Computed values

Within r2SCAN+rVV10, ordered Y2Ge0.25Si0.75Te (R-3m, rhombohedral) is found to have a D(EF) of 0.12 per eV per atom.
Within r2SCAN, TmIr3B2 (P6/mmm) is found to have a D(EF) of 0.28 per eV per atom.
Within r2SCAN, Cu2RuTi3 (P4/mmm, tetragonal) is found to have a D(EF) of 0.60 per eV per atom.
Within r2SCAN, MgNi2In4 (R-3m) is found to have a D(EF) of 0.46 per eV per atom.